{"compound": "Hf8Co4SnSb3", "space_group": "Cm", "method": "r²SCAN", "DOS near EF (about ±0.4 eV) [states/eV per atom]": 0.620}
{"compound": "C4N5S3", "space_group": "P-1, #2", "system": "at a pressure of 1.5 GPa", "method": "r2SCAN+rVV10", "DOS near EF (about ±0.4 eV) [states/eV per atom]": 0.161}
{"compound": "Ta2IrNi8", "space_group": "C2/m", "system": "-0.75% biaxial strain in the (001) plane", "method": "PBEsol", "DOS near EF (about ±0.4 eV) [states/eV per atom]": 1.013, "strain energy Es [meV atom⁻¹]": 1.685, "mean in-plane stress (negative in compression) [GPa]": -3.018}
{"compound": "TiMoSeTe3", "space_group": "P-6m2, #187", "system": "in the NbMoSeTe3 lattice", "method": "r2SCAN+rVV10", "DOS near EF (about ±0.4 eV) [states/eV per atom]": 0.438}
{"compound": "Ti5Pb3", "space_group": "P63/mcm, #193", "system": "ε_[0001] = +2.4%, uniaxial", "method": "vdW-DF", "DOS near EF (about ±0.4 eV) [states/eV per atom]": 1.104}
{"compound": "Ta5NbMo6", "space_group": "Immm, #71", "method": "MVS", "DOS near EF (about ±0.4 eV) [states/eV per atom]": 0.757}
{"compound": "SrZnSi", "space_group": "Pnma, #62", "method": "PBEsol", "DOS near EF (about ±0.4 eV) [states/eV per atom]": 0.222}
{"compound": "Ba6Mo3O14", "space_group": "P3, #143", "method": "OFR2", "DOS near EF (about ±0.4 eV) [states/eV per atom]": 0.446, "spin polarization ratio near the Fermi energy [%]": 64.48, "largest on-site spin moment [Bohr magnetons]": 0.620}
{"compound": "CoNi3Si8", "space_group": "Cmmm, #65", "method": "vdW-DF", "DOS near EF (about ±0.4 eV) [states/eV per atom]": 0.252}
{"compound": "Ti5SSe5Te4", "space_group": "P3m1, #156", "method": "rev-vdW-DF2", "DOS near EF (about ±0.4 eV) [states/eV per atom]": 0.512}
{"compound": "RuIrNi4Al2C", "space_group": "P4/mmm, #123", "system": "ε_[110] = +1.2%, uniaxial", "method": "optPBE-vdW", "DOS near EF (about ±0.4 eV) [states/eV per atom]": 0.637}
{"compound": "SrY2S3", "space_group": "P-3m1, #164", "system": "P-3m1 ordered phase, 17% dissimilar pairs", "method": "PBEsol", "DOS near EF (about ±0.4 eV) [states/eV per atom]": 0.330, "E_rel (reference: P-3m1 ordering, 33% unlike pairs) [meV atom⁻¹]": 7.454}
{"compound": "Mg2LaNi9", "space_group": "R-3m, #166", "method": "PBEsol+U+SOC", "DOS near EF (about ±0.4 eV) [states/eV per atom]": 1.099, "maximum absolute m_orb over all atomic sites [Bohr magnetons]": 0.017}
{"compound": "AuAgSn4", "space_group": "Imma, #74", "method": "PBEsol", "DOS near EF (about ±0.4 eV) [states/eV per atom]": 0.431}
{"compound": "SnTa3Se6Te2", "space_group": "P3m1, #156", "system": "at a pressure of 4.5 GPa", "method": "HSE06", "DOS near EF (about ±0.4 eV) [states/eV per atom]": 0.418}
{"compound": "CrPd12", "space_group": "Im-3", "method": "PBEsol", "remark": "not the ground state", "DOS near EF (about ±0.4 eV) [states/eV per atom]": 1.444, "spin polarization ratio near the Fermi energy [%]": 21.04, "G_VRH [GPa]": 54.18, "Hill Young's modulus EH [GPa]": 148.0, "elastic tensor component C11 [GPa]": 277.8, "elastic tensor component C12 [GPa]": 137.9}
{"compound": "VCoGe", "space_group": "Pnma, #62", "system": "-1% (100) biaxial strain", "method": "r²SCAN", "DOS near EF (about ±0.4 eV) [states/eV per atom]": 0.729, "strain energy Es [meV atom⁻¹]": 2.922, "mean in-plane stress (negative in compression) [GPa]": -3.706}
{"compound": "Hf3Ta2CrN6", "space_group": "P3m1, #156", "method": "AM05", "DOS near EF (about ±0.4 eV) [states/eV per atom]": 0.355, "spin polarization ratio near the Fermi energy [%]": 20.44, "largest on-site spin moment [Bohr magnetons]": 1.965}
{"compound": "Ti2Cr6C4AsP3", "space_group": "Cm, #8", "system": "in the Ti2V6C4AsP3 lattice", "method": "r²SCAN", "remark": "doubtful", "DOS near EF (about ±0.4 eV) [states/eV per atom]": 0.486, "spin polarization ratio near the Fermi energy [%]": 28.08, "largest on-site spin moment [Bohr magnetons]": 2.062}
{"compound": "Pt3Rh2CuAl6", "space_group": "Cmmm, #65", "method": "LAK", "DOS near EF (about ±0.4 eV) [states/eV per atom]": 0.281}
{"compound": "Cr2CN", "space_group": "P-6m2", "method": "OFR2", "DOS near EF (about ±0.4 eV) [states/eV per atom]": 0.514}
{"compound": "Y2SbTe", "space_group": "Fd-3m, #227", "method": "OFR2", "DOS near EF (about ±0.4 eV) [states/eV per atom]": 0.413}
{"compound": "BaIrAlO6", "space_group": "P-31m, #162", "method": "vdW-DF", "DOS near EF (about ±0.4 eV) [states/eV per atom]": 0.764, "largest on-site spin moment [Bohr magnetons]": 0.023}
{"compound": "HfFe2B2", "space_group": "I4/mmm, #139", "method": "mBEEF", "DOS near EF (about ±0.4 eV) [states/eV per atom]": 0.343, "largest on-site spin moment [Bohr magnetons]": 1.894}
{"compound": "ZrTiTa2Nb4Ge4", "space_group": "Pmm2, #25", "method": "PBEsol", "DOS near EF (about ±0.4 eV) [states/eV per atom]": 0.513}
{"compound": "Au3CuSn3", "space_group": "R-3", "method": "HSE06", "DOS near EF (about ±0.4 eV) [states/eV per atom]": 0.290}
{"compound": "BaSr3Y2O6", "space_group": "C2, #5", "method": "vdW-DF-cx", "DOS near EF (about ±0.4 eV) [states/eV per atom]": 0.228}
{"compound": "Be5Fe", "space_group": "F-43m, #216", "system": "NSP calculation", "method": "LDA", "DOS near EF (about ±0.4 eV) [states/eV per atom]": 0.679}
{"compound": "TaNb11", "space_group": "Immm, #71", "method": "PBEsol", "DOS near EF (about ±0.4 eV) [states/eV per atom]": 1.412}
{"compound": "Nb4TeS7", "space_group": "P3m1, #156", "method": "LDA", "DOS near EF (about ±0.4 eV) [states/eV per atom]": 0.550}
{"compound": "MnH2 (manganese(II) hydride)", "space_group": "I4/mmm, #139", "system": "at a pressure of 5 GPa", "method": "HSE06", "remark": "not the ground state", "DOS near EF (about ±0.4 eV) [states/eV per atom]": 0.201, "largest on-site spin moment [Bohr magnetons]": 3.032}
{"compound": "Mo3PbO8", "space_group": "Immm, #71", "method": "SCAN+rVV10", "DOS near EF (about ±0.4 eV) [states/eV per atom]": 0.264, "spin polarization ratio near the Fermi energy [%]": 82.95, "largest on-site spin moment [Bohr magnetons]": 1.512}